[r²SCAN+U] BeAlTiO6B (R3, #146): shear modulus μ = 128 GPa, Young modulus = 319 GPa